planar fault with fault vector ≈ [0.65 -0.65 0.5] obtained by relaxing the 1/2[1 -1 1](1 1 0) APB in CsCl-type OsAl
functional: r2SCAN + Landauer transport
remark: this method missed its lab check on pure metals' clean boundaries; it slid to another displacement vector as it relaxed
specific resistance: 1.47 fΩ m²
mean electron reflection probability: 66.7 %
Landauer conductance per area: 0.4527 ×10¹⁵ S/m²

the hcp Ru(0001) / CsCl-type IrAl(110) junction, listed from the bottom up, matched at 10:5 surface cells, strained by up to 2.4%, close-packed rows parallel
functional: PBEsol with spin–orbit coupling + Landauer transport
remark: the same calculation in r2SCAN missed its lab check on sharp joins of pure metals; an idealized interface
specific resistance: 6.66 fΩ m²
mean electron reflection probability (incident from the lower Ru): 92.9 %
mean electron reflection probability (incident from the upper IrAl): 62.7 %
Landauer conductance per area: 0.1169 ×10¹⁵ S/m²

C54 TiSi2(001)/H/C54 TiSi2(001) stack with an interfacial H coverage of 6.8 atoms/nm², bottom first and top last, parallel alignment of close-packed rows, a-axis shortest, c-axis longest
functional: r2SCAN + Landauer transport
remark: this method missed its lab check on sharp joins of pure metals; an idealized interface
specific resistance: 1.18 fΩ m²
mean electron reflection probability: 38.9 %
Landauer conductance per area: 0.3292 ×10¹⁵ S/m²

fcc Cu(111) / Al3W-terminated P6322 Al5W(10-10) junction, stacking from bottom to top, 8:1 coincidence cell, strain ≤ 1.9%, close-packed rows rotated by 8° from one crystal to the next
functional: PBEsol + Landauer transport
remark: the same calculation in r2SCAN missed its lab check on sharp joins of pure metals; an idealized interface
specific resistance: 3.00 fΩ m²
mean electron reflection probability (incident from the lower Cu): 82.2 %
mean electron reflection probability (incident from the upper Al5W): 37.2 %
Landauer conductance per area: 0.1988 ×10¹⁵ S/m²

the Σ11 (332)[1-10] symmetric tilt grain boundary in L12 Al3Sc
functional: LAK + Landauer transport
remark: the same calculation in r2SCAN missed its lab check on pure metals' clean boundaries; a lower structure may exist; may depend on the cell's size
specific resistance: 1.53 fΩ m²
mean electron reflection probability: 45.8 %
Landauer conductance per area: 0.2986 ×10¹⁵ S/m²

symmetric tilt grain boundary (101)[010] of C11b-type MoSi2
functional: PBEsol + Landauer transport
remark: the same calculation in r2SCAN missed its lab check on pure metals' clean boundaries; sensitive to the cell, as the crystal has few channels
specific resistance: 2.75 fΩ m²
mean electron reflection probability: 27.7 %
Landauer conductance per area: 0.1008 ×10¹⁵ S/m²

asymmetric 40.5° grain boundary (5 -14 3)/(-5 -13 6) (Σ23) in fcc Ir
functional: PBEsol + Landauer transport
remark: the same calculation in r2SCAN missed its lab check
specific resistance: 0.660 fΩ m²
mean electron reflection probability (incident from the (5 -14 3) grain): 57.8 %
mean electron reflection probability (incident from the (-5 -13 6) grain): 57.2 %
Landauer conductance per area: 0.8714 ×10¹⁵ S/m²

metal/barrier/metal stack of bcc Mo(110), 3 atomic planes of Ta-terminated NaCl-structure TaN(111), and bcc Mo(110), lowest layer named first, shared in-plane supercell holding 6:5:6 surface cells, peak strain 0.9%, angle between close-packed rows across the lower interface 19°, across the upper 19°
functional: r2SCAN + Landauer transport
remark: this method missed its lab check on sharp joins of pure metals; an idealized interface
specific resistance: 1.65 fΩ m²
mean electron reflection probability: 65.9 %
Landauer conductance per area: 0.4005 ×10¹⁵ S/m²

Σ5 (430)/(100)[001] asymmetric tilt grain boundary in fcc Cu
functional: LAK + Landauer transport
remark: the same calculation in r2SCAN missed its lab check
specific resistance: 0.219 fΩ m²
mean electron reflection probability (incident from the (430) grain): 22.1 %
mean electron reflection probability (incident from the (100) grain): 17.7 %
Landauer conductance per area: 0.9085 ×10¹⁵ S/m²

melt-quenched TiN film of about 5 Å thickness between two fcc Rh(111) crystals, mean of 3 small samples, listed from the bottom up, close-packed rows parallel, the two leads aligned
functional: r2SCAN + Landauer transport
remark: this method missed its lab check on sharp joins of pure metals; a learned potential made the glass; the film has reacted with the leads
specific resistance: 3.38 fΩ m²

the Σ39 (752)[-111] symmetric tilt grain boundary in fcc Al
functional: r2SCAN + Landauer transport
remark: this method missed its lab check
specific resistance: 0.379 fΩ m²
mean electron reflection probability: 34.5 %
Landauer conductance per area: 0.9099 ×10¹⁵ S/m²

Σ21 (541)[-111] symmetric tilt grain boundary in fcc Ag
functional: r2SCAN + Landauer transport
remark: this method missed its lab check
specific resistance: 0.102 fΩ m²
mean electron reflection probability: 8.44 %
Landauer conductance per area: 0.8233 ×10¹⁵ S/m²

Σ19 (532)[-111] symmetric tilt grain boundary in fcc Au
functional: PBEsol + Landauer transport
remark: the same calculation in r2SCAN missed its lab check
specific resistance: 0.270 fΩ m²
mean electron reflection probability: 19.0 %
Landauer conductance per area: 0.7050 ×10¹⁵ S/m²

Σ5 (310)[001] symmetric tilt grain boundary in rock-salt HfN
functional: LAK + Landauer transport
remark: the same calculation in r2SCAN missed its lab check on pure metals' clean boundaries; a lower structure may exist
specific resistance: 1.96 fΩ m²
mean electron reflection probability: 68.3 %
Landauer conductance per area: 0.3483 ×10¹⁵ S/m²

(20-21) twin–matrix interface in TaN (structure type WC)
functional: r2SCAN + Landauer transport
remark: this method missed its lab check on pure metals' clean boundaries; a lower structure may exist; sensitive to the cell, as the crystal has few channels
specific resistance: 85.0 fΩ m²
mean electron reflection probability: 73.9 %
Landauer conductance per area: 0.008691 ×10¹⁵ S/m²

the Σ27 (115)[1-10] symmetric tilt grain boundary in fluorite CoSi2
functional: PBEsol + Landauer transport
remark: the same calculation in r2SCAN missed its lab check on pure metals' clean boundaries
specific resistance: 1.32 fΩ m²
mean electron reflection probability: 51.5 %
Landauer conductance per area: 0.3900 ×10¹⁵ S/m²

the C40 TaSi2(0001) / 6.7 O atoms per nm² / C40 TaSi2(0001) junction, listed from the bottom up, close-packed rows parallel
functional: PBEsol + Landauer transport
remark: the same calculation in r2SCAN missed its lab check on sharp joins of pure metals; an idealized interface; a lower structure may exist
specific resistance: 6.18 fΩ m²
mean electron reflection probability: 68.2 %
Landauer conductance per area: 0.1104 ×10¹⁵ S/m²

the asymmetric 44° grain boundary (1 0 1)/(4 3 -5) in Os2Al3-type Ru2Al3
functional: PBEsol + Landauer transport
remark: the same calculation in r2SCAN missed its lab check on pure metals' clean boundaries
specific resistance: 2.27 fΩ m²
mean electron reflection probability (incident from the (1 0 1) grain): 51.8 %
mean electron reflection probability (incident from the (4 3 -5) grain): 54.5 %
Landauer conductance per area: 0.2337 ×10¹⁵ S/m²

the Σ27 (115)[1-10] symmetric tilt grain boundary in bcc W
functional: PBEsol with spin–orbit coupling + Landauer transport
remark: the same calculation in r2SCAN missed its lab check
specific resistance: 1.43 fΩ m²
mean electron reflection probability: 53.7 %
Landauer conductance per area: 0.3763 ×10¹⁵ S/m²

Σ99 (7 7 10)[1-10] symmetric tilt grain boundary in bcc Ta
functional: r2SCAN + Landauer transport
remark: this method missed its lab check; may depend on the cell's size; may not be converged
specific resistance: 0.648 fΩ m²
mean electron reflection probability: 52.7 %
Landauer conductance per area: 0.8129 ×10¹⁵ S/m²

Σ3(77-2)/(1 1 10)[1-10] asymmetric tilt GB in bcc Mo
functional: PBEsol + Landauer transport
remark: the same calculation in r2SCAN missed its lab check
specific resistance: 0.892 fΩ m²
mean electron reflection probability (incident from the (77-2) grain): 51.6 %
mean electron reflection probability (incident from the (1 1 10) grain): 53.7 %
Landauer conductance per area: 0.5900 ×10¹⁵ S/m²

the Σ19 (116)[1-10] symmetric tilt grain boundary in CsCl-type RhAl
functional: PBEsol + Landauer transport
remark: the same calculation in r2SCAN missed its lab check on pure metals' clean boundaries
specific resistance: 2.26 fΩ m²
mean electron reflection probability: 51.5 %
Landauer conductance per area: 0.2280 ×10¹⁵ S/m²

asymmetric 44.4° grain boundary (1 -11 5)/(-1 -1 1) (Σ21) in CsCl-type NiAl
functional: PBEsol + Landauer transport
remark: the same calculation in r2SCAN missed its lab check on pure metals' clean boundaries
specific resistance: 0.713 fΩ m²
mean electron reflection probability (incident from the (1 -11 5) grain): 41.1 %
mean electron reflection probability (incident from the (-1 -1 1) grain): 44.6 %
Landauer conductance per area: 0.6010 ×10¹⁵ S/m²

melt-quenched TiN film of about 15 Å thickness between two fcc Cu(111) crystals, the lowest in energy of 3 small samples, listed from the bottom up, close-packed rows parallel, the two leads twinned
functional: PBEsol + Landauer transport
remark: the same calculation in r2SCAN missed its lab check on sharp joins of pure metals; a learned potential made the glass; the film is partly ordered
specific resistance: 4.56 fΩ m²
mean electron reflection probability: 83.6 %
Landauer conductance per area: 0.1831 ×10¹⁵ S/m²

the asymmetric 43.2° grain boundary (5 -8 4)/(-10 -2 1) (Σ35) in L12 Al3Lu
functional: r2SCAN + Landauer transport
remark: this method missed its lab check on pure metals' clean boundaries; a form of nearly equal energy has another resistance
specific resistance: 1.87 fΩ m²
mean electron reflection probability (incident from the (5 -8 4) grain): 50.5 %
mean electron reflection probability (incident from the (-10 -2 1) grain): 52.4 %
Landauer conductance per area: 0.2756 ×10¹⁵ S/m²

hcp Ru(0001) / 4 atomic planes of bcc Mo(110) / hcp Ru(0001) junction, lowest layer named first, shared in-plane supercell holding 15:14:15 surface cells, peak strain 1.8%, angle between close-packed rows across the lower interface 11°, across the upper 11°
functional: LAK + Landauer transport
remark: the same calculation in r2SCAN missed its lab check on sharp joins of pure metals; an idealized interface
specific resistance: 1.47 fΩ m²
mean electron reflection probability: 71.2 %
Landauer conductance per area: 0.4843 ×10¹⁵ S/m²

the fcc Ir(111) / D022 Al3Nb(112) junction, listed from the bottom up, matched at 13:3 surface cells, strained by up to 2.2%, each crystal's close-packed rows turned from the last one's by 21°
functional: PBEsol + Landauer transport
remark: the same calculation in r2SCAN missed its lab check on sharp joins of pure metals; an idealized interface; sensitive to the cell, as the crystal has few channels
specific resistance: 7.81 fΩ m²
mean electron reflection probability (incident from the lower Ir): 96.0 %
mean electron reflection probability (incident from the upper Al3Nb): 25.0 %
Landauer conductance per area: 0.07744 ×10¹⁵ S/m²

Pd3Si-terminated Fe2P-type Pd2Si(0001) / 7 atomic planes of N-terminated rock-salt TiN(111) / Pd3Si-terminated Fe2P-type Pd2Si(0001) junction, stack listed bottom to top, 3:13:3 surface unit cells, maximum strain 2.6%, twist between close-packed rows of successive crystals 7° then 7°, leads twinned
functional: PBEsol + Landauer transport
remark: the same calculation in r2SCAN missed its lab check on sharp joins of pure metals; an idealized interface
specific resistance: 6.67 fΩ m²
mean electron reflection probability: 76.2 %
Landauer conductance per area: 0.1143 ×10¹⁵ S/m²

[1-100]-tilt symmetric grain boundary on (11-21) in hcp-Re
functional: PBEsol with spin–orbit coupling + Landauer transport
remark: the same calculation in r2SCAN missed its lab check
specific resistance: 1.11 fΩ m²
mean electron reflection probability: 51.6 %
Landauer conductance per area: 0.4653 ×10¹⁵ S/m²

hcp Ru(0001) / 4 atomic planes of fcc Ir(111) / hcp Ru(0001) junction, layers bottom-up, max. strain 0.4%, close-packed directions parallel
functional: PBEsol + Landauer transport
remark: the same calculation in r2SCAN missed its lab check on sharp joins of pure metals; an idealized interface
specific resistance: 0.277 fΩ m²
mean electron reflection probability: 31.4 %
Landauer conductance per area: 1.132 ×10¹⁵ S/m²

fcc Rh(111) / 4 atomic planes of W2N (fcc metal with ordered N in half of its octahedral holes)(001) / fcc Rh(111) junction, stack listed bottom to top, 15:5:15 surface unit cells, maximum strain 2%, twist between close-packed rows of successive crystals 4° then 4°, leads aligned
functional: LAK + Landauer transport
remark: the same calculation in r2SCAN missed its lab check on sharp joins of pure metals; an idealized interface; a layer is distorted or partly rebuilt; a lower structure may exist
specific resistance: 2.82 fΩ m²
mean electron reflection probability: 86.4 %
Landauer conductance per area: 0.3061 ×10¹⁵ S/m²

(111)/(010) interphase boundary between fcc rhodium and MnP-structure NiSi, stacking from bottom to top, 23:5 coincidence cell, strain ≤ 0.4%, close-packed rows rotated by 3° from one crystal to the next
functional: PBEsol + Landauer transport
remark: the same calculation in r2SCAN missed its lab check on sharp joins of pure metals; an idealized interface; a lower structure may exist
specific resistance: 1.13 fΩ m²
mean electron reflection probability (incident from the lower Rh): 79.6 %
mean electron reflection probability (incident from the upper NiSi): 22.1 %
Landauer conductance per area: 0.4491 ×10¹⁵ S/m²